crystalline NbVN2 on amorphous ZrO2 with 7 O/nm² between them / r2SCAN (remark: a learned potential made the glass) / electrode work function (WF) after interface cleavage 6.471 eV
Lu3Pt on an a-Al2O3 substrate / r2SCAN (remark: a learned potential made the glass) / electrode work function (WF) after interface cleavage 3.043 eV / unrelaxed work of separation 3.643 J/m²